Simulation summary

1. (001)-oriented Zr23S32 surface [P1]: DFT-r2SCAN surface energy 0.5 J/m²